Task: estimate the DFT-PBEsol result for O diffusion along the coincidence interface between Mo (110) and the N-terminated (0001) face of WC-type TaN (commensurate 15:14 interface supercell, rotated 0.4°, TaN strained 1.4%/-0.7%) (remark: the same calculation in r2SCAN missed its lab check; an idealized interface; metastable, as the host can rebuild around the defect).
Answer: energy of interstitial O above the most favourable O configuration there 0.00 eV